Computed values

[r2SCAN molecular dynamics] rearranged form of amorphous Al2O3 with F, then modified (O replaced by 2 F: 0.9 per nm²), recoil ejection of AlF from the surface, kick along the outward normal to the group AlF as a whole with ligands that it shared with its neighbours, which has 3 Al-O, 1 Al-F and 1 F-Al bonds to the surface and whose Al lies 3.95 Å below the highest atom, 1.11 nm² cell at 0 K, one trajectory after a recoil of 27.5 eV (remark: a learned potential made the glass): atomic-sphere magnetic moment of the AlF group at t = 56.03 fs = 0.36 μB, atomic-sphere magnetic moment of the AlF group at t = 69.13 fs = 0.30 μB, atomic-sphere magnetic moment of the AlF group at t = 82.38 fs = 0.25 μB, atomic-sphere magnetic moment of the AlF group at t = 97.37 fs = 0.19 μB, atomic-sphere magnetic moment of the AlF group at t = 114.3 fs = 0.13 μB